formula & space group & system & method & result \\
\hline
ordered MgSn$_{0.5}$Si$_{0.5}$N$_{2}$ & #121 & at 1.5 gigapascals & HSE06 & cell volume per atom 11.9 Å³/atom \\
K3GaF6 & I4/m & on the lattice of K3AlF6 & r2SCAN0 & calculated energy gap 9.78 eV \\